Computed values

Crystal	Space group	Case	Theory	Average tensile surface stress (τ11 + τ22)/2 [N/m]
Fe3N2(012) slab	Pbcm	N (out of Fe2N2) termination above N (out of FeN), Fe, Fe, Fe (out of FeN) and Fe2N2 and, on the other side, N (out of FeN) termination above Fe (out of FeN), Fe2N (out of Fe2N2) and FeN	DFT-r2SCAN	1.9
Lu2Ta2O7(111) slab	Fd-3m	3 O termination above LuTa3 and, on the other side, 3 O termination above O	DFT-r2SCAN	3.0
Ba8Bi10O27(01-12) slab	R-3	O termination above O and BaBi and, on the other side, 2 O termination above BaBi	DFT-r2SCAN	0.7
Sc5SiO5	C2/m	(20-1) surface, ending in half a plane of Sc over O and, on the other side, ending in half a plane of Sc over Sc2O3	DFT-r2SCAN	1.3
Bi3TiO7(110) slab	C2221	half a plane of O termination above 2 O and, on the other side, half a plane of O termination above O and O	DFT-r2SCAN	-1.0
AsSe2(001) slab	C2/m	Se termination above AsSe	r2SCAN+rVV10	0.3
Cu3AsO4(331) slab	P-43m	O termination above O, 2 Cu (out of Cu3As) and O and, on the other side, CuAs (out of Cu3As) termination above 2 O and Cu3As	DFT-r2SCAN	1.4
MgRu2O8(001) slab	P1	O termination above O and Ru	r2SCAN+rVV10	0.0
Ba2LaFe3O9(01-12) slab	P-3m1	half a plane of O termination above BaFeO	DFT-r2SCAN	1.3
ordered GeTe0.8Se0.2(11-1) slab	C2/m	half a plane of Ge termination above Te and, on the other side, half a plane of Ge termination above Te, Ge and Se	r2SCAN+rVV10	-0.3
Ti3SiN4(111) slab	Pm-3m	N (out of 4 N) termination above Ti3Si and, on the other side, 3 N (out of 4 N) termination above Ti3Si	DFT-r2SCAN	2.8